Crystal	Case	Method	Remark	Lattice thermal conductivity (T = 300 K, boundary mean free path Λb = 20 nm) [W/m·K]	Lattice thermal conductivity (T = 300 K, boundary mean free path Λb = 100 nm) [W/m·K]	Lattice thermal conductivity (T = 300 K, boundary mean free path Λb = 1000 nm) [W/m·K]
monoclinic Ga2O3	oxygen vacancies, orientation-averaged, 1×10²⁰ cm⁻³ neutral defects on three-coordinate oxygen sites bonded to two octahedral gallium atoms	PBEsol (partly with r²SCAN force constants) + T-matrix and Boltzmann transport	the same calculation in r2SCAN missed its lab check; a lower structure may have been missed; this charge state may not be the stable one	5.22	7.96	11.2